Simulation summary

According to mBEEF, the barium hafnium selenide Ba2HfSe4 [No. 139] (+1% equibiaxial strain in (001)) has an energy relative to the unstrained structure of 1.825 meV atom⁻¹ and an average of the two in-plane principal stresses (tension taken as positive) of 1.009 GPa. According to r²SCAN, the Mg-Ti-Cu compound MgTi2Cu3 [No. 123] (lattice parameters set to MgTi2Pd3 values) has a nearest-neighbor distance averaged over all atoms of 2.733 Å and an average distance from the Cu site to its 12 nearest neighbors of 2.806 Å. According to PBEsol, the Mn-Al compound MnAl [No. 221] (-1.6% equibiaxial strain in (110)) has a total magnetic moment per atom of 0.9 Bohr magnetons per atom. According to PBEsol, the V-Ta-Nb compound VTaNb [No. 156] (lattice parameters set to TiTaNb values) has a nearest-neighbor distance averaged over all atoms of 2.797 Å and an average distance from the V site to its 14 nearest neighbors of 3.007 Å. At the PBEsol level, CsRbTlInO4 [No. 10] shows an incompressibility of 86 GPa. At the PBEsol+D3 level, ordered Sr0.25Ca0.75S [No. 65] shows a formation energy of -2.4 eV/atom. According to HSE06, the beryllium mercury sulfide BeHg3S4 [No. 121] (-1% equibiaxial strain in (001)) has a volume per atom of 22 Å³/atom. According to r2SCAN+D3(BJ), the Ba-Ir-Cu compound Ba2IrCu [No. 160] (pressurized to 0.5 GPa) (remark: doubtful) has an avg. Fermi velocity vF of 2.864 10⁵ m/s. At the PET-OMAD-S (machine-learned potential) level, the strontium aluminum telluride SrAl2Te4 [No. 125] (-3% equibiaxial strain in (110)) shows a volume per atom of 31 Å³/atom. At the PBEsol level, Y4Co2Pt2BC [No. 139] shows a formation energy of -0.6 eV/atom. At the PBEsol level, Mg2NF [No. 166] shows a single-crystal elastic constant C33 of 162.4 GPa, a single-crystal elastic constant C44 of 16.77 GPa, a VRH Poisson's ratio of 0.354, a polycrystalline longitudinal elastic wave velocity vl of 6.835 km/s, a polycrystalline transverse sound velocity of 3.250 km/s and a Debye characteristic temperature from elastic data of 488.7 K. According to PBEsol, Sn2OFBr [No. 67] has an incompressibility of 43 GPa. At the PBEsol level, Al6N5As [No. 157] shows an incompressibility of 166 GPa. According to r²SCAN, the potassium lithium phosphide KLi2P [No. 59] has an effective mass of electrons of 0.34 m_0. At the PET-OMat-S (machine-learned potential) level, HfVSi2O7 [No. 5] shows a shear modulus (VRH average) of 72.11 GPa, a VRH-averaged elastic modulus E of 186.3 GPa, a VRH Poisson's ratio of 0.292, a polycrystalline longitudinal elastic wave velocity vl of 7.011 km/s, a polycrystalline transverse sound velocity of 3.801 km/s and a Debye characteristic temperature from elastic data of 551.1 K. According to r2SCAN+D3(BJ), TiPtS2Se2 [No. 156] (under uniaxial strain of -3% in the [1-100] direction, other dimensions fixed) has a nearest-neighbor distance averaged over all atoms of 2.425 Å, a shortest Se nearest-neighbour distance of 2.458 Å and a longest Se–neighbour distance in the first coordination sphere of 2.574 Å. At the rVV10 level, LiSbS [No. 11] shows an incompressibility of 30 GPa. According to SevenNet-0 (machine-learned potential), MgZnSn2P3Sb [No. 1] has an incompressibility of 52 GPa. According to LDA, the yttrium titanium boride YTiB4 [No. 47] has a volume per atom of 10 Å³/atom. According to optB86b-vdW, the Sr-Mg-Ga compound Sr2Mg3Ga [No. 166] has a DOS near EF (about ±0.4 eV) of 0.683 states/eV per atom. According to SCAN, AlGeTe2 [R-3m] has a DOS near EF (about ±0.2 eV) of 0.329 states/eV per atom and an avg. Fermi velocity vF of 8.237 10⁵ m/s. At the EAM (force field) level, the Ta-Au-Al compound Ta2AuAl [No. 139] (remark: doubtful: it relaxed to a cell whose proportions differ from the given one's by over 8%) shows a min. optical phonon freq. at Γ (imag. as negative) of 58.92 1/cm. At the PBEsol level, the calcium magnesium selenide CaMg2Se3 [No. 164] (remark: without LO-TO splitting) shows a highest Γ-point phonon frequency of 308 1/cm. According to PBE0, the scandium bismuth sulfide ScBiS3 [No. 11] has a theoretical electronic band gap of 2.6 eV.